Compound  Symmetry  Case  Method  Theoretical bandgap energy [eV]
Pd2Pt2Al  I4/mmm  -  WC+SOC  0.00
Al6Si5  R-3c  -  HSE12  1.16
ordered ScTe0.5Se0.5  P4/mmm  -  DFT-PBEsol  0.00
Cs2Na2HgSb2  R-3m  -  DD-RSH-CAM  1.74
TaCl3Br  C2/m  -  GW (G0W0@HSE06)  3.00
GaVO4  P1  -  AM05  2.31
InS2  P-3m1  -  GW (G0W0@PBE)  0.00
Ag2YGaGeO6  C2  lattice fixed to that of Ag2InGaGeO6  DFT-r2SCAN  1.76
Zn4O3S  I-42m  -1.6% [110] uniaxial strain  DFT-r2SCAN  1.28
Pb3As2O8  C2/m  -  HSEsol  4.35
GaBP2  P-4m2  -  evGW0@r²SCAN  1.43
Au5Ge  R32  -  optB88-vdW  0.00
ordered KAl0.5Ga0.5Se2  C2  C2 atomic arrangement with 100% mixed pairs  mBJ  3.95
BaPdSn2  Cmcm  -  vdW-DF-cx  0.00
ZrTiSi  P4/nmm  -  HISS  0.00
Cd4Sn3S2Te5  Cm  -  optB88-vdW  0.42